## N on O's site near the interface of amorphous HfO2 on amorphous In3GaZn2O8, 6.4 Å into the amorphous In3GaZn2O8 from interface 1, at a site bonded to 1 Ga + 2 In + 1 Zn
r2SCAN meta-GGA results
remark: one site in one model; one charge is only metastable; the glass itself may hold the carrier; includes a wider rearrangement of the stack; the same calculation in HSE06 missed its lab check
trap energy ET − EV for the +2/+1 transition, with respect to the a-In3GaZn2O8 valence band: 1.44 eV